rhombohedral GeSi$_7$C$_2$ (space group R3m, No. 160), at 4 GPa / PBEsol+D3(BJ) / density of states within about 0.2 eV of the Fermi level: 0.103 states/eV per atom
ZnGa2SnN4 (space group I-4) / DFT-LDA / energy of formation: -0.53 eV/atom
L12 VPd$_3$, +2.4% biaxial strain in the (111) plane / HSE06 hybrid DFT (remark: not the ground state) / calculated band gap: 0.00 eV
monoclinic Rb$_2$PbCd$_2$Se$_4$ (space group C2/m, No. 12) / GGA-PBEsol / lowest optical phonon at the zone centre (negative if imaginary): 35.12 cm⁻¹ / mean electronic relative permittivity: 6.502 / long-wavelength refractive index (mean over directions): 2.550